Calculated properties

| compound | method | remark | result |
|---|---|---|---|
| NaCl(100) on top of CsPbCl₃(110), coincidence cell 2 | r2SCAN+rVV10 | - | work of separation per unit area 0.225 J m⁻²; shortest interatomic distance across the interface 2.72 Å; interface dipole -0.485 eV |
| rhombohedral Al₂O₃(0001) on top of InSe(0001) (P6̄m2) | r2SCAN+rVV10 | - | work of separation per unit area 0.390 J m⁻²; shortest interatomic distance across the interface 2.84 Å; interface dipole 0.324 eV |
| MgO(100) on top of BaMgF₄(010) | r2SCAN+rVV10 | - | work of separation per unit area 0.692 J m⁻²; shortest interatomic distance across the interface 2.03 Å; interface dipole 0.325 eV |
| PtCoO₂(011̄2) on top of TiH₂(101) | r2SCAN+rVV10 | - | work of separation per unit area 2.61 J m⁻²; shortest interatomic distance across the interface 1.77 Å; CPD 0.976 eV |
| Al₄CO₄(010) on top of SrAl₄O₇(100) | r2SCAN+rVV10 | - | work of separation per unit area 1.31 J m⁻²; shortest interatomic distance across the interface 1.73 Å; interface dipole 1.61 eV |
| Sb(0001) on top of CaI₂(0001) | r2SCAN+rVV10 | this method failed a lab check: work of separation | work of separation per unit area 0.217 J m⁻² |
| InTe(100) on top of ZnF₂(100) | r2SCAN+rVV10 | this method failed a lab check: work of separation | work of separation per unit area 0.231 J m⁻² |
| AlAs(110) on top of PbS(100) | r2SCAN+rVV10 | - | work of separation per unit area 0.488 J m⁻²; shortest interatomic distance across the interface 2.35 Å; interface dipole 1.22 eV |
| Fm-3m SrCl2(111) on P-3m1 Ba5Nb4O15(0001) | r2SCAN+rVV10 | - | work of separation per unit area 0.232 J m⁻²; shortest interatomic distance across the interface 3.26 Å; interface dipole 0.282 eV |
| Fm-3m Al(110) on R-3m BaGeF6(11-20), fit 3 | r2SCAN+rVV10 | this method failed a lab check: work of separation | work of separation per unit area 0.301 J m⁻² |
| Ag(111) on top of GaP(111)B | r2SCAN+rVV10 | this method failed a lab check: work of separation | work of separation per unit area 1.45 J m⁻² |
| TiN(001) on a ZnF₂(100) substrate | r2SCAN+rVV10 | this method failed a lab check: a work of adhesion's change between two substrates | interface separation energy 1.11 J m⁻²; work of adhesion (capped at twice the metal surface energy) 1.11 J m⁻²; contact angle θ 112 degrees |